DFT results

HSE run on PrYO₂ (space group #166) finished: cell volume per atom = 19.9 Å³/atom
GGA-PBEsol run on CsK2SbO4 (space group I-42m), at 5 GPa finished: cell volume per atom = 18.9 Å³/atom